Calculated properties

With PBEsol+D3(BJ), we obtain for Ga2AsBi (P-4m2) a calculated energy gap of 0.0 eV.
Calculations on trigonal Ga2NP (P3m1) with GGA-PBE yield a cell volume per atom of 16 Å^3/atom.
Calculations on monoclinic SiGe3O8 (C2) ((010) in-plane biaxial strain of -2.4%) with GGA-PBE yield a CBM effective mass of 0.51 mₑ.
With AM05, we obtain for monoclinic Ti2SiO6 (C2) (under uniaxial strain of -3% in the [001] direction) a cell volume per atom of 17 Å^3/atom.